Calculated properties

We ran r2SCAN on HSE06 geometries on N on As's site next to interstitial H in zinc-blende GaAs [F-43m] (charge 0, spin 1/2, about C3v symmetry, nucleus: As with 4 Ga at 2.45 to 2.48 Å, 8.4 Å from the atom with the most spin, mean of 6 alike) and found that its quadrupole coupling constant e²qQ/h of ⁷⁵As is 11.2 MHz and its net spin within the atom's Voronoi cell is 0.001 electrons.